Simulation summary

Q: What does PBEsol ΔSCF on r²SCAN+rVV10 geometries give for a C atom (in C2H6ClSi; bonded to 3 H and Si, and to Ru of the surface) of reacted SiMe2Cl2 (split into C2H6ClSi (on Ru) and Cl (on Ru)) on adsorbate-free Ru(0001) (coverage 0.99 per nm²) (remark: its lab check passed, but had no case like this; other products may be lower)?
A: The core-level C 1s binding energy (from the Fermi level, calibrated to one measured line) is 283.72 eV.

Q: What does PBEsol ΔSCF on r²SCAN+rVV10 geometries give for a C atom (bonded to 2 C and O) of intact adsorbed hexafluoroacetylacetone (enol) on adsorbate-free (100) surface of Si0.5Ge0.5 with p(2×2)-ordered tilted dimers (coverage 0.82 per nm²) (remark: its lab check passed, but had no case like this; one random arrangement of the alloy; less sure, as electrons probably drifted into a level that the hole pulls down)?
A: The core-level C 1s binding energy (from the vacuum level of the adsorbate-free surface, calibrated to one measured line) is 291.42 eV.

Task: estimate the r²SCAN ΔSCF on r²SCAN+rVV10 geometries result for a C atom (in C5H9O2; bonded to H, O and 2 C) of reacted acetylacetone (enol) (turned into C5H9O2 (with H from the slab, on Si)) on hydrogen-terminated silicon (111) with one hydrogen atom on each outermost silicon atom (coverage 0.87 per nm²) (remark: other products may be lower).
Answer: core-level C 1s binding energy (from the vacuum level of the adsorbate-free surface, calibrated to one measured line) 291.06 eV

Q: What does r²SCAN ΔSCF on r²SCAN+rVV10 geometries give for a C atom (in C6H10; bonded to 3 H and C; one of 2 alike) of reacted 3-hexyne (inserted into a surface Si-O bond) on dried amorphous SiO2 surface with strained, exposed Si and a free OH density of 1.4 nm⁻² (coverage 0.69 per nm²) (remark: its lab check passed, but had no case like this; one small patch, and a learned potential made the glass; the surface is metastable, as it has a lower form; other products may be lower)?
A: The core-level C 1s binding energy (from the vacuum level of the adsorbate-free surface, calibrated to one measured line) is 290.44 eV.

Q: What does r²SCAN ΔSCF on r²SCAN+rVV10 geometries give for a C atom (bonded to O and Mo, and to Ir of the surface; one of 3 alike) of intact adsorbed Mo(CO)6 on adsorbate-free Ir(111) (coverage 0.98 per nm²) (remark: its lab check passed, but had no case like this; at best metastable, as a reacted form is lower)?
A: The core-level C 1s binding energy (from the Fermi level, calibrated to one measured line) is 285.89 eV.

Task: estimate the RPBE ΔSCF on r²SCAN+rVV10 geometries result for a C atom (bonded to 3 H and N; one of 8 alike) of intact adsorbed Hf(NMe2)4 on O(2×1)/Mo(110) with threefold-hollow adsorption at θ_O = 0.5 (coverage 0.89 per nm²) (remark: its lab check passed, but had no case like this; partly dissociated, with a bond stretched by over 18%; at best metastable, as a reacted form is lower; the hole is probably overscreened in this small cell; a charge-transfer final state, so the main line may lie higher).
Answer: core-level C 1s binding energy (from the Fermi level, calibrated to one measured line) 286.16 eV

Task: estimate the HSE06 ΔSCF on r²SCAN+rVV10 geometries result for a C atom (in C2H6N; bonded to 3 H and N; one of 2 alike) of the adsorbed product of the step SiMe2(NMe2)2 → SiMe2(NMe2)* + NMe2* on pristine (0001) facet of α-phase Al2O3 (coverage 0.73 per nm²) (remark: its lab check passed, but had no case like this; the product may have lower forms).
Answer: core-level C 1s binding energy (from the vacuum level of the adsorbate-free surface, calibrated to one measured line) 289.62 eV

Task: estimate the HSE06 ΔSCF on r²SCAN+rVV10 geometries result for a C atom (bonded to H, 2 C and Al; one of 3 alike) of gaseous triisopropylaluminium (Al(iPr)3) (isolated molecule) (remark: its lab check passed, but lacked some of these elements).
Answer: core-level C 1s binding energy (from the vacuum level, calibrated to one measured line) 289.37 eV and core-level C 1s binding-energy shift (relative to C bonded to 4 H in gaseous CH4) -1.47 eV

Task: estimate the RPBE ΔSCF on r²SCAN+rVV10 geometries result for a C atom (in C9H9O3Ru; bonded to O and Ru, and to Pt of the surface; one of 2 alike) of the adsorbed product of the step Ru(dmbd)(CO)3 → C9H9O3Ru* + H* (Ru(dmbd)(CO)3 dissociates at a C-H bond of one of the diene's methyls; dmbd = 2,3-dimethylbutadiene) on adsorbate-free Pt(111) (coverage 0.94 per nm²) (remark: its lab check passed, but had no case like this; the program warned about the relaxation's electronic state; the product may have lower forms).
Answer: core-level C 1s binding energy (from the Fermi level, calibrated to one measured line) 285.68 eV

Task: estimate the RPBE ΔSCF on r²SCAN+rVV10 geometries result for a C atom (bonded to 2 H, C and S) of intact adsorbed EtSH on bare TiN(100) (coverage 0.86 per nm²) (remark: its lab check passed, but had no case like this; the hole is probably overscreened in this small cell).
Answer: core-level C 1s binding energy (from the Fermi level, calibrated to one measured line) 286.42 eV

Task: estimate the RPBE ΔSCF on r²SCAN+rVV10 geometries result for a C atom (in C5O5W; bonded to O and W, and to 3 Rh of the surface) of the adsorbed product of the step W(CO)5* → W(CO)4* + CO* (earlier: W(CO)6 dissociates at its bond to CO) on adsorbate-free Rh(111) (coverage 1.01 per nm²) (remark: its lab check passed, but had no case like this; the product may have lower forms).
Answer: core-level C 1s binding energy (from the Fermi level, calibrated to one measured line) 285.24 eV

Task: estimate the r²SCAN ΔSCF on HSE06 geometries result for the mean line of the regular C atoms inside the 4H-SiC in a stack of 4H-SiC(11-20)/SiO2 interface structure (remark: one small model of the interface).
Answer: core-level C 1s binding energy (from the valence band maximum of 4H-SiC, calibrated to one measured line) 281.83 eV

Task: estimate the HSE06 ΔSCF on r²SCAN+rVV10 geometries result for a C atom (bonded to H and 2 C; one of 5 alike) of intact adsorbed aniline on bare m-HfO2(001) surface (coverage 0.95 per nm²) (remark: its lab check passed, but had no case like this; the surface is metastable, as it has a lower form).
Answer: core-level C 1s binding energy (from the vacuum level of the adsorbate-free surface, calibrated to one measured line) 290.39 eV

Q: What does PBEsol ΔSCF on r²SCAN+rVV10 geometries give for a C atom (bonded to 3 H and Al; one of 2 alike) of intact adsorbed AlMe2(OiPr) on β-Si3N4(0001) slab terminated by 6.0 NH2 and 6.0 NH per square nanometer of surface (coverage 0.67 per nm²) (remark: its lab check passed, but had no case like this)?
A: The core-level C 1s binding energy (from the vacuum level of the adsorbate-free surface, calibrated to one measured line) is 287.29 eV.

Q: What does HSE06 ΔSCF on r²SCAN+rVV10 geometries give for a C atom (in C9H21O6Ti; bonded to 3 H and C; one of 6 alike) of the adsorbed product of the step O-Ti(OiPr)3* + O3 → O-Ti(OiPr)2(OCMe2-OOOH)* (earlier: Ti(OiPr)4 binds at O-H and loses OiPr as iPrOH) on hydroxyl-covered anatase TiO2(001) with a terminal OH density of 4.7 × 10¹⁴ cm⁻² (coverage 0.78 per nm²) (remark: its lab check passed, but had no case like this; the real surface's full reconstruction is left out; the product may have lower forms)?
A: The core-level C 1s binding energy (from the vacuum level of the adsorbate-free surface, calibrated to one measured line) is 289.95 eV.

Q: What does r²SCAN ΔSCF on r²SCAN+rVV10 geometries give for a C atom (bonded to 2 H, C and Ga, and to Ru of the surface) of intact adsorbed GaEt3 on bare RuAl(110) (coverage 1.00 per nm²) (remark: its lab check passed, but had no case like this; partly dissociated, with a bond stretched by over 18%; at best metastable, as a reacted form is lower)?
A: The core-level C 1s binding energy (from the Fermi level, calibrated to one measured line) is 283.55 eV.